substitutional F at the O site in low-density amorphous InGaZnO₄ (ρ = 5.24 g/cm³), mean over sites by r2SCAN + transition-state theory (remark: a learned potential made the glass; not checked against measurements; a lower hop is often missed; one hop doesn't show how mobile it is) => log10 of the lowest-barrier hop's rate per second (charge +1, F moves to another place, at 100 °C) -3.4, log10 of the lowest-barrier hop's rate per second (charge +1, F moves to another place, at 250 °C) 1.4, log10 of the lowest-barrier hop's rate per second (charge +1, F moves to another place, at 400 °C) 4.0